Formula, Space group, Method, Isotropic shear modulus μ (Hill approximation) [GPa], Young's modulus E in the Hill approximation [GPa], Highest Γ-point phonon frequency of the simulation cell [1/cm], Enthalpy of mixing ΔH_mix from the R3m end members SnSiC2 and SnGeC2 [meV/atom]
monoclinic Sn3Si2GeC6, Cm, PET-OMAD-S (machine-learned potential), 103.2, 254.1, 772.5, -1.828